Computed values

formula, symmetry, functional, remark, ΔH_mix relative to Sr4PbTe5 (I4/mmm) and Ba4PbTe5 (I4/mmm) [meV atom⁻¹]
Ba7SrPb2Te10, #38, PBEsol, doubtful: the cell and its end members may not have kept one structure, 6.391